DFT results

| Formula | Space group | System | Method | Remark | Result |
|---|---|---|---|---|---|
| tetragonal vanadium titanium carbide VTiC2 | P4/mmm | - | PBE | - | elastic tensor component C13 119.6 GPa; elastic tensor component C33 606.8 GPa; elastic tensor component C44 183.4 GPa; polycrystalline Poisson's ratio ν (Hill average) 0.208; longitudinal wave velocity of the polycrystalline aggregate 10.12 km/s; polycrystalline transverse sound velocity 6.143 km/s |
| Ca2PI | R-3m | -1.2% uniaxial strain along [11-20] | PBE | without LO-TO splitting | highest optical phonon frequency at Γ 250 cm-1 |
| orthorhombic vanadium tungsten oxide V3WO8 | Cmmm | - | PET-OMat-S (machine-learned potential) | - | lowest Γ-point phonon frequency excluding acoustic modes (imaginary reported as negative) -663.2 cm-1 |
| Na2Mg5Sn3 | I4/mmm | +0.75% biaxial strain in the (001) plane | MACE-MPA-0 (machine-learned potential) | - | volume per atom 26 Å³ per atom |